## monoclinic WC₃O₈ (space group C2)
DFT-PBE results
volume: 9.7 Å^3/atom